Calculated properties

At the r²SCAN+rVV10 level, monoclinic Cs4AgI2Cl [P2/m] shows a conduction-band effective mass of 0.73 m0.

According to r²SCAN+rVV10, monoclinic C13H10ClNO [P21] has a calculated minimum vertical gap between the valence and conduction bands of 3.87 eV.